DFT results

wurtzite AlN with Ti on 8.33% of the cation sites and C on 8.33% of the anion sites, stress-free, one quasi-random Al44Ti4C4N44 cell, single domain by r2SCAN (remark: not checked against measurements) → elastic constant C11 384 GPa, elastic constant C12 142 GPa, elastic constant C13 115 GPa, elastic constant C33 331 GPa, elastic constant C44 118 GPa
a 5-layer stack of WSe2 in AbA BcB CbC BcB CaC stacking, sites lettered from the bottom, anions in capitals by LDA (remark: not checked against measurements) → mean electrostatic potential at layer 2's atoms minus layer 1's (from the bottom) -50.7 mV, mean electrostatic potential at layer 3's atoms minus layer 2's (from the bottom) -1.5 mV, mean electrostatic potential at layer 4's atoms minus layer 3's (from the bottom) -1.0 mV, mean electrostatic potential at layer 5's atoms minus layer 4's (from the bottom) -76.6 mV
gaseous AlMe2(NEt2), name: (diethylamido)dimethylaluminium by ωB97M-V//ωB97X-D3(BJ) → vertical ionization energy 7.97 eV
bond scission in adsorbed CH3CH2CH2CH3 yielding CH3CH2CH2CH2* + H* on the Ni/Si termination of NiSi(010) (Miller indices for b < a < c) by harmonic transition-state theory on r²SCAN+rVV10//rev-vdW-DF2 (remark: the same calculation in rev-vdW-DF2 missed its lab check on barriers) → log10 of the forward rate constant in s⁻¹ (200 °C) 0.8, log10 of the forward rate constant in s⁻¹ (300 °C) 2.6, log10 of the forward rate constant in s⁻¹ (400 °C) 4.0, log10 of the backward rate constant in s⁻¹ (300 °C, per site at unit coverages) -4.0, log10 of the reaction probability per collision from the gas (300 °C) -9.2
amorphous In-Ga-Zn oxide (In:Ga:Zn = 3:1:1), O atom (bonded to 3 In; 3.52 Å from the defect) at an O vacancy (charge 0; the missing O was bonded to 3 In and 1 Ga; nearest metals In at 2.1 Å, In at 2.1 Å, Ga at 2.2 Å, In at 2.4 Å and In at 2.6 Å) by HSE06 on r²SCAN geometries (remark: such values missed their lab check; a learned potential made the glass; it may ionize in a larger cell) → quadrupole coupling C_Q of ¹⁷O 5.27 MHz
WSi2 (space group #139), B bound to the W vacancy, B coordinated by 4 Si and 3 W, vacancy formation energy included, B referenced to α-rhombohedral boron and removed W to elemental W by r²SCAN+rVV10 on rescaled r²SCAN geometries (remark: not checked against measurements; vacancy energies converge slowly with the cell's size in this crystal) → solution energy (without zero-point energy) 5.27 eV
CH3C(CH2)NH2 adsorbed on the Cu(111) surface by rev-vdW-DF2 (remark: this method missed its lab check) → adsorption energy (negative if bound) -0.85 eV, formation energy (against CH4(g), NH3(g) and H2(g)) 2.39 eV
Zr-doped brookite TiO2 (6 Zr on Ti sites per 8 f.u.), one quasi-random cell, stress-free, space group Pc by r²SCAN+rVV10 (remark: not checked against measurements; the brookite cell is probably only metastable; the brookite cell's phonons weren't tested) → shortest lattice constant 5.424 Å, middle lattice constant 5.680 Å, longest lattice constant 9.797 Å, volume per formula unit 37.73 Å³, largest displacement from an ideal site 0.17 Å
Ta(CO)3 adsorbed on the N-terminated (10-11) surface of ε-TaN by rev-vdW-DF2 → net Bader charge on the adsorbate -1.22 e, work function change on adsorption (one adsorbate per 1.12 nm²) 0.52 eV, highest harmonic wavenumber of the adsorbate 1972 cm-1
clean NiAl(110), Si atom (bonded to H and N, and to 2 Ni of the surface) of intact adsorbed SiH3(NMe2), at a coverage of 1.08/nm² by r²SCAN on r²SCAN+rVV10 geometries → Bader charge of Si (ground state) 1.98 e, Bader charge of Si (with the core hole, counting its charge) 0.89 e, adsorbate's gain of Bader electrons with the core hole (which overstates the charge transfer) 1.60
α-quartz GeO2, N replacing O, charge +1, spin 1, about C1 symmetry, nucleus: O with 2 Ge at 1.72 to 1.77 Å, 2.79 Å from the atom with the most spin by HSE06 (remark: a lower, rearranged state exists) → principal ¹⁷O hyperfine value (smallest in size) 0.55 MHz, principal ¹⁷O hyperfine value (middle in size) 1.24 MHz, principal ¹⁷O hyperfine value (largest in size) -11.4 MHz, core-polarization part of the isotropic ¹⁷O hyperfine coupling 3.30 MHz
one Ta atom on free-standing monolayer 1T-SnS2 with two S vacancies, one in each face and as close as they can be by HSE06+rVV10 on r²SCAN+rVV10 geometries (remark: the same calculation in r2SCAN+rVV10 missed its lab check) → energy relative to the free atom (at the transition state for passing through) -6.41 eV, energy relative to an adatom on the pristine sheet (at the transition state for passing through) 0.58 eV
bare Ru(0001) surface, reaction C4H9S* → C4H8 + SH* at a full inhibitor layer of butanethiol (bound by BuSH → C4H9S* + ½ H2; 5.7 per nm²), cell footprint 1.57 nm² by transition-state theory on rev-vdW-DF2//r²SCAN+rVV10 (remark: r2SCAN+rVV10 missed its lab check on layers' densities and losses; a lower path may exist; with estimated vibrations) → Arrhenius activation energy of the forward reaction (250 °C) 1.54 eV, log10 of the rate constant of the forward reaction in s⁻¹ (250 °C) -1.8
Si27C18O45H54 supercell representing low-k OSG (SiCOH) with 2 terminal methyls per 3 Si, reaction Si-CH3 + HBr → Si-Br + CH4 of one molecule with one Si-CH3 bond, product state for one representative 1.85 Å Si–C bond, attacked Si initially coordinated by 3 O and 1 C, leaving C by 3 H and 1 Si at 108°, 112° and 113° to that bond by r²SCAN+rVV10 (remark: the glass is a bond-switching model) → Bader charge of the attacked Si 3.16 e, Bader charge of the molecule's Br -0.70 e
α-quartz SiO2, H–P complex (H_i–P_Si), charge -1, spin 1/2, about C1 symmetry, nucleus: Si with 4 O at 1.59 to 1.63 Å, 2.96 Å from the atom with the most spin by HSE06 (remark: this charge is never the stable one; the isotropic part lacks core polarization) → isotropic ²⁹Si hyperfine coupling a 6.29 MHz, axial ²⁹Si hyperfine coupling b (A∥ = a + 2b) -0.49 MHz
NbBr5(g) + 13/2 SiH3Cl(g) → NbSi2(s) + 5/4 SiBr4(g) + 13/4 SiH2Cl2(g) + 13/2 H2(g) by rev-vdW-DF2 (remark: this method missed its lab check, putting depositions too far uphill) → electronic reaction energy -2.38 eV, reaction free energy with each gas at 1 bar (200 °C) -4.03 eV, reaction free energy with each gas at 1 bar (300 °C) -4.33 eV, reaction free energy with each gas at 1 bar (400 °C) -4.64 eV
InGaZnO4 in a low-density amorphous state at 5.24 g/cm³, Zn atom (bonded to 4 O; 3.28 Å from the defect) at interstitial H (charge -1; as a hydroxyl; nearest metals Zn at 2.7 Å, In at 2.7 Å, Ga at 3.0 Å, Ga at 3.1 Å and In at 3.2 Å) by LAK on r²SCAN geometries (remark: such values missed their lab check; a learned potential made the glass; metals trap two of the electrons, and in HSE06 such forms are almost never as stable as charge +1; includes a lasting rearrangement of the glass) → quadrupole coupling C_Q of ⁶⁷Zn 35.6 MHz
SiO2 layer on Si(001), Si dangling bond (backed by three Si, a centre of the Pb family) near the interface, located in Si, interface 1 at a distance of 1.0 Å by HSE06 (remark: one site in one model; this method missed its lab check) → isotropic Si-29 hyperfine coupling of the atom with the most spin (charge state 0) -247.6 MHz
Rh2Y3Si3 (space group #63), relaxed using the r2SCAN functional, a the shortest axis and c the longest by r²SCAN + Boltzmann transport with a constant mean free path (remark: this method missed its lab check; the mean Hall coefficient's sign depends on the scattering that is assumed; the bands' parts of the mean Hall coefficient nearly cancel, so unequal scattering could change even its sign) → ordinary weak-field Hall coefficient at 295 K (negative if electron-like) (field along a) -6.09 ×10⁻¹⁰ m³/C, ordinary weak-field Hall coefficient at 295 K (negative if electron-like) (field along b) -2.42 ×10⁻¹⁰ m³/C, ordinary weak-field Hall coefficient at 295 K (negative if electron-like) (field along c) 1.12 ×10⁻¹⁰ m³/C, ordinary weak-field Hall coefficient at 295 K (negative if electron-like) (averaged over directions) -2.46 ×10⁻¹⁰ m³/C
clean TiN(100), MoOF4 adsorbed on a full inhibitor layer of acetic acid (bound by AcOH → C2H3O2* + ½ H2; 5.6 per nm²), less one molecule per cell,, cell footprint 1.78 nm² by transition-state theory on r²SCAN+rVV10 (remark: not checked against measurements; with estimated vibrations) → Arrhenius activation energy of molecular desorption (400 °C) 3.40 eV, log10 of the prefactor of molecular desorption in s⁻¹ (400 °C) 18.4, log10 of the rate constant of molecular desorption in s⁻¹ (250 °C) -14.4, log10 of the rate constant of molecular desorption in s⁻¹ (400 °C) -7.1, log10 of the rate constant of molecular desorption in s⁻¹ (550 °C) -2.4
α-Al2O3 (space group R-3c), Co on Al's site, charge -1, 3 unpaired electrons, no free-carrier scattering, 1e20 defects/cm³, averaged over directions by r²SCAN + T-matrix and Boltzmann transport (remark: this method missed its lab check on dopants that give free carriers; the defect's scattering is probably a little low; leaves out scattering by the defect's spin or reorientation) → lattice thermal conductivity at 300 K (with only the defect's force-constant change) 36.7 W/(m K)
bare Mo(110) surface, MoOCl4 adsorbed on a full inhibitor layer of pyridine (bound by pyridine → C5H4N* + ½ H2; 4.6 per nm²), cell footprint 1.54 nm² by transition-state theory on rev-vdW-DF2//r²SCAN+rVV10 (remark: not checked against measurements; each molecule is taken to wait as the bound ion; the adsorbed precursor is ionized, so this holds only at about one per cell; with estimated vibrations) → Arrhenius activation energy of molecular desorption (400 °C) 2.25 eV, log10 of the rate constant of molecular desorption in s⁻¹ (250 °C) -5.1, log10 of the rate constant of molecular desorption in s⁻¹ (400 °C) -0.3, log10 of the rate constant of molecular desorption in s⁻¹ (550 °C) 2.8
interstitial H near the a-Al2O3/a-In3GaZn2O8 interface, site in a-In3GaZn2O8 at 3.6 Å from interface no. 2, bound to 1 O in the +1 state and to 1 In plus 1 Zn in the -1 state by HSE06 (remark: one site in one model) → net spin moment (charge state +1) 0.00 μB, length of the H atom's shortest bond, to O (charge state +1) 0.994 Å, intrinsic atomic orbital (IAO) charge of the H atom (charge state +1) 0.36 e
Mg in place of one Co atom in the top plane of the ferromagnetic Co(0001) surface, Mg displaced from the lattice site after relaxation by r²SCAN+rVV10 on rescaled rev-vdW-DF2 geometries (remark: the same calculation in rev-vdW-DF2 missed its lab check on pure metals) → substitution energy (Mg taken from solid Mg, Co returned to ferromagnetic solid Co) -0.33 eV, segregation energy (from the like site 4.0 Å deep, negative if this site is favored) -1.40 eV